1. reaction Rh(CH2CHCHCH2)(Cp)* → Rh(CH2CHCHCH2)* + (Cp)* on Rh(211): optB88-vdW//rev-vdW-DF2 (remark: the same calculation in rev-vdW-DF2 missed its lab check; no saddle, and the path may rise further) energy of the proposed path's top above the adsorbed reactant 0.11 eV, energy of the proposed path's top relative to the gas-phase reactant -3.68 eV
2. reaction Ir(cyclo[CCH2CH2CHCHCH2CH2CH])(EtCp)* → Ir(EtCp)* + cyclo[CCH2CH2CHCHCH2CH2CH]* on Ir(111): RPBE//rev-vdW-DF2 (remark: no saddle was found on the path) energy of the proposed path's top above the adsorbed reactant 1.27 eV
3. the reaction Hf(CH3NCH2)(N(CH3)2)3* → Hf(N(CH3)2)3* + CH3NCH2* on Hf/N-terminated HfN(100): rev-vdW-DF2 (remark: this method missed its lab check; the program warned about an electronic state; no saddle, as the path falls straight to the products) energy of the proposed path's top above the adsorbed reactant 1.29 eV
4. reaction O2* → 2 O* on Al-terminated RuAl(100) precovered with 16.7 O per nm², 1.07 nm² cell: rev-vdW-DF2 (remark: this method missed its lab check on clean surfaces' barriers; the surface itself rearranges; the layer rearranges into a lower form than its reference; it may split as it lands; the layer has a lower arrangement that the search missed; the barrier may be too high, as the path starts above the reactants' lowest state; counts from the reactant's rearranged layer; the top may be too high, as its layer is in a higher form than the reactant's; no saddle was found on the path) energy of the proposed path's top above the adsorbed reactant 0.26 eV